γ-copper monobromide (F-43m) by HSE => static relative permittivity 6.6; vs experimental value: static permittivity 7.9 (295 K)